First-principles data

At the rev-vdW-DF2 with HSE06 band edges level, Mn on Al's site in Al2SbAs (P-4m2) (an ordered alloy, with the pure elements as reservoirs) (remark: not checked against measurements) shows a formation energy (EF = Eg/2) of 1.46 eV and a favoured charge state with the Fermi energy at the middle of the band gap of 0.00 e.
According to rev-vdW-DF2 with HSE06 band edges, Se on P's site in zinc-blende AlP (F-43m) (with the pure elements as reservoirs) (remark: not checked against measurements) has a formation energy (EF = Eg/2) of -0.33 eV and a favoured charge state with the Fermi energy at the middle of the band gap of 1 e.
At the HSE06 level, Al_i in paraguanajuatite (bismuth triselenide) (with the pure elements as reservoirs) (remark: a lower state may be missing; not checked against measurements) shows a formation energy (EF = Eg/2) of -1.63 eV, a favoured charge state with the Fermi energy at the middle of the band gap of 3 e and an E_f(q = +3, EF = E_VBM) of -2.89 eV.
According to rev-vdW-DF2 with HSE06 band edges, Zn_Al in ordered Ga0.875Al0.125As (F-43m) (an ordered alloy, with the pure elements as reservoirs) (remark: not checked against measurements) has a formation energy (EF = Eg/2) of 0.62 eV and a favoured charge state with the Fermi energy at the middle of the band gap of -1 e.
At the r²SCAN with HSE06 band edges level, Be on Al's site in InAlP2 (P-4m2) (with the pure elements as reservoirs) (remark: not checked against measurements) shows a formation energy (EF = Eg/2) of 0.99 eV and a favoured charge state with the Fermi energy at the middle of the band gap of -1 e.
At the HSE06 level, Be_In in ordered In0.25Al0.75As (P-43m) (an ordered alloy, with the pure elements as reservoirs) (remark: not checked against measurements) shows a formation energy (EF = Eg/2) of 0.23 eV, a favoured charge state with the Fermi energy at the middle of the band gap of -1 e and an E_f(q = -1, EF = E_VBM) of 1.31 eV.
At the r²SCAN+rVV10 with HSE06 band edges level, interstitial Pt in zinc-blende InSb (F-43m) (with the pure elements as reservoirs) (remark: an unsure finite-size correction; a lower state may be missing; not checked against measurements) shows a formation energy (EF = Eg/2) of 1.00 eV and a favoured charge state with the Fermi energy at the middle of the band gap of 0.00 e.
At the rev-vdW-DF2 with HSE06 band edges level, H_Te in cadmium telluride (CdTe) (with the pure elements as reservoirs) (remark: not checked against measurements) shows a formation energy (EF = Eg/2) of 2.19 eV and a favoured charge state with the Fermi energy at the middle of the band gap of 1 e.
At the r²SCAN+rVV10 with HSE06 band edges level, Li_In in ordered In0.75Al0.25As (P-43m) (an ordered alloy, with the pure elements as reservoirs) (remark: not checked against measurements) shows a formation energy (EF = Eg/2) of 1.07 eV and a favoured charge state with the Fermi energy at the middle of the band gap of -2 e.
According to rev-vdW-DF2 with HSE06 band edges, Sc_Ti in tetragonal barium titanium oxide (with the pure elements as reservoirs) (remark: the perfect host is probably unstable at 0 K; not checked against measurements) has a formation energy (EF = Eg/2) of 0.28 eV and a favoured charge state with the Fermi energy at the middle of the band gap of -1 e.
At the r²SCAN with HSE06 band edges level, Na_Ga in ordered Ga0.25Al0.75P (P-43m) (an ordered alloy, with the pure elements as reservoirs) (remark: not checked against measurements) shows a formation energy (EF = Eg/2) of 2.73 eV and a favoured charge state with the Fermi energy at the middle of the band gap of -2 e.
At the HSE06 level, interstitial Na in Ge4SeS3 (P-1) (an ordered alloy, with the pure elements as reservoirs) (remark: a lower state may be missing; not checked against measurements) shows a formation energy (EF = Eg/2) of 0.15 eV, a favoured charge state with the Fermi energy at the middle of the band gap of 1 e and an E_f(q = +1, EF = E_VBM) of -0.67 eV.
At the r²SCAN with HSE06 band edges level, Ti_i in ordered Ga0.75Al0.25P (P-43m) (an ordered alloy, with the pure elements as reservoirs) (remark: a lower state may be missing; not checked against measurements) shows a formation energy (EF = Eg/2) of 1.61 eV and a favoured charge state with the Fermi energy at the middle of the band gap of 1 e.
According to r²SCAN with HSE06 band edges, Co_Hf in tetragonal hafnium dioxide (with the pure elements as reservoirs) (remark: not checked against measurements) has a formation energy (EF = Eg/2) of 7.23 eV and a favoured charge state with the Fermi energy at the middle of the band gap of -2 e.
At the r²SCAN with HSE06 band edges level, Mg_i in ordered ZnSe0.25S0.75 (P-43m) (an ordered alloy, with the pure elements as reservoirs) (remark: a lower state may be missing; not checked against measurements) shows a formation energy (EF = Eg/2) of 0.62 eV and a favoured charge state with the Fermi energy at the middle of the band gap of 2 e.
At the r²SCAN with HSE06 band edges level, Na_Al in Al7BN8 (Cm) (an ordered alloy, on the 4b site with 4 N neighbours at a mean 1.90 Å, with the pure elements as reservoirs) (remark: a lower state may be missing; not converged with the cell's size; not checked against measurements) shows a formation energy (EF = Eg/2) of 5.07 eV and a favoured charge state with the Fermi energy at the middle of the band gap of -2 e.
At the r²SCAN+rVV10 with HSE06 band edges level, Se on Te's site in BiSbTe3 (P2/m) (an ordered alloy, on the 1e site with 2 Sb + 4 Bi neighbours at a mean 3.23 Å, with the pure elements as reservoirs) (remark: an unsure finite-size correction; not checked against measurements) shows a formation energy (EF = Eg/2) of -0.25 eV and a favoured charge state with the Fermi energy at the middle of the band gap of 0.00 e.
According to rev-vdW-DF2 with HSE06 band edges, Fe_i in PZT 50/50 (Pb2ZrTiO6) (R3m) (with the pure elements as reservoirs) (remark: a lower state may be missing; not checked against measurements) has a formation energy (EF = Eg/2) of 1.32 eV and a favoured charge state with the Fermi energy at the middle of the band gap of 2 e.
At the rev-vdW-DF2 with HSE06 band edges level, Ir_Nb in B-niobia (C2/c) (with the pure elements as reservoirs) (remark: not checked against measurements) shows a formation energy (EF = Eg/2) of 7.96 eV and a favoured charge state with the Fermi energy at the middle of the band gap of 0.00 e.
According to HSE06, Au_In in ordered In0.125Al0.875N (Cm) (an ordered alloy, with the pure elements as reservoirs) (remark: not checked against measurements) has a formation energy (EF = Eg/2) of 4.80 eV, a favoured charge state with the Fermi energy at the middle of the band gap of -1 e, an E_f(q = +1, EF = E_VBM) of 3.83 eV, an E_f(q = 0, EF = E_VBM) of 5.07 eV, an E_f(q = -1, EF = E_VBM) of 7.07 eV and an E_f(q = -2, EF = E_VBM) of 9.75 eV.
According to r²SCAN with HSE06 band edges, Co_i in normal spinel magnesium aluminum oxide (with the pure elements as reservoirs) (remark: a lower state may be missing; not checked against measurements) has a formation energy (EF = Eg/2) of 4.71 eV and a favoured charge state with the Fermi energy at the middle of the band gap of 2 e.
At the rev-vdW-DF2 with HSE06 band edges level, Co_Zn in ordered Mg0.5Zn0.5O (Pmc21) (an ordered alloy, with the pure elements as reservoirs) (remark: not checked against measurements) shows a formation energy (EF = Eg/2) of 1.70 eV and a favoured charge state with the Fermi energy at the middle of the band gap of 1 e.
At the r²SCAN with HSE06 band edges level, Re_Zr in ordered Hf0.5Zr0.5O2 (P-1) (an ordered alloy, with the pure elements as reservoirs) (remark: not checked against measurements) shows a formation energy (EF = Eg/2) of 7.40 eV and a favoured charge state with the Fermi energy at the middle of the band gap of 1 e.
At the HSE06 level, interstitial Cl in Al4Sb3As (P-43m) (an ordered alloy, with the pure elements as reservoirs) (remark: a lower state may be missing; not checked against measurements) shows a formation energy (EF = Eg/2) of 0.55 eV, a favoured charge state with the Fermi energy at the middle of the band gap of -1 e, an E_f(q = +1, EF = E_VBM) of 0.22 eV and an E_f(q = -1, EF = E_VBM) of 1.26 eV.
At the rev-vdW-DF2 with HSE06 band edges level, Rh_Zn in ordered Mg0.5Zn0.5Se (P-4m2) (an ordered alloy, with the pure elements as reservoirs) (remark: not checked against measurements) shows a formation energy (EF = Eg/2) of 2.89 eV and a favoured charge state with the Fermi energy at the middle of the band gap of 0.00 e.
According to r²SCAN with HSE06 band edges, interstitial Pd in ZrSiO4 (I41/amd) (with the pure elements as reservoirs) (remark: a lower state may be missing; not checked against measurements) has a formation energy (EF = Eg/2) of 5.06 eV and a favoured charge state with the Fermi energy at the middle of the band gap of 1 e.
At the r²SCAN with HSE06 band edges level, Cd on Si's site in HfSiO4 (I41/amd) (with the pure elements as reservoirs) (remark: not converged with the cell's size; not checked against measurements) shows a formation energy (EF = Eg/2) of 8.64 eV and a favoured charge state with the Fermi energy at the middle of the band gap of -2 e.
At the HSE06 level, Nb_Mg in ordered Mg0.75Cd0.25Te (P-43m) (an ordered alloy, with the pure elements as reservoirs) (remark: a hybrid suits this metal reservoir poorly; not checked against measurements) shows a formation energy (EF = Eg/2) of 2.71 eV, a favoured charge state with the Fermi energy at the middle of the band gap of 1 e, an E_f(q = +2, EF = E_VBM) of 1.08 eV, an E_f(q = +1, EF = E_VBM) of 1.33 eV and an E_f(q = 0, EF = E_VBM) of 3.21 eV.
At the HSE06 level, Er_Ce in ceria (cerium(IV) oxide) (with the pure elements as reservoirs) (remark: a hybrid suits this metal reservoir poorly; the guest's 4f shell is frozen; not checked against measurements) shows a formation energy (EF = Eg/2) of 2.08 eV, a favoured charge state with the Fermi energy at the middle of the band gap of -1 e, an E_f(q = +3, EF = E_VBM) of 0.12 eV, an E_f(q = +2, EF = E_VBM) of 0.51 eV, an E_f(q = +1, EF = E_VBM) of 1.56 eV and an E_f(q = -1, EF = E_VBM) of 3.89 eV.
According to rev-vdW-DF2 with HSE06 band edges, O_i in Bi3SbTe6 (R-3m) (an ordered alloy, with the pure elements as reservoirs) (remark: a lower state may be missing; not checked against measurements) has a formation energy (EF = Eg/2) of -0.78 eV and a favoured charge state with the Fermi energy at the middle of the band gap of 0.00 e.